First-principles data

## tetragonal AlSc2Y (space group P4mm), lead incorporated on the aluminum sublattice, 1 in 8
DFT (r2SCAN) results
substitution energy: -0.05 eV

## tetragonal diindium trisulfide, germanium incorporated on the indium sublattice (site 1 of 3), 1 in 16
DFT (PBEsol) results
substitution energy: 1.28 eV

## tetragonal ZnGa2Se4 (zinc selenogallate) (space group P-42m), arsenic incorporated on the selenium sublattice, 1 in 16
hybrid DFT (HSE06) results
substitution energy: 1.70 eV

## α-PbO2-type tin(IV) oxide (space group Pbcn), calcium incorporated on the tin sublattice, 1 in 8
hybrid DFT (HSE06) results
remark: doubtful: it includes the strain energy of another functional's geometry
substitution energy: 2.39 eV

## tetragonal AlZn5Ag2 (space group I4/mmm), lithium incorporated on the zinc sublattice (next to 4 Ag, 2 Al and 6 Zn), 1 in 20
DFT (PBEsol) results
substitution energy: -0.75 eV

## monoclinic HgSbTeI (space group Cm), aluminum incorporated on the mercury sublattice, 1 in 6
PET-OMAD-S (machine-learned potential) results
substitution energy: -0.09 eV

## tetragonal NbRb2SeCl5 (space group I4mm), molybdenum incorporated on the niobium sublattice, 1 in 4
DFT (r2SCAN) results
substitution energy: 2.27 eV

## monoclinic Zr2Hf3C3N2 (space group Cm), sulfur incorporated on the carbon sublattice (site 1 of 3), 1 in 9
r2SCAN+SOC results
remark: doubtful: it includes the strain energy of another functional's geometry
substitution energy: 0.25 eV